Simulation summary

Ag2LiScCl6 [Fm-3m]
functional: TASK
electron effective mass: 0.49 m₀

Al2GeSiO7 [Cm]
functional: PBEsol
electron effective mass: 0.44 m₀

ordered MgS0.25Se0.25Te0.5 [Pm]
functional: PBE
electron effective mass: 0.21 m₀

KNaSbNbO6 [F-43m], +1.5% biaxial strain in the (110) plane
functional: PBE
remark: doubtful
electron effective mass: 0.34 m₀

BaAg2SnS4 [I222]
functional: PBEsol
remark: doubtful: the gap is so narrow that the bands may be inverted
electron effective mass: 0.30 m₀

ordered MgGe0.5Si0.5O3 [R3]
functional: LDA
electron effective mass: 0.41 m₀

Mg6S2Se3Te [P3m1]
functional: PBEsol
electron effective mass: 0.21 m₀

HfSi5N8 [I-4]
functional: GFN1-xTB (tight binding)
electron effective mass: 4.36 m₀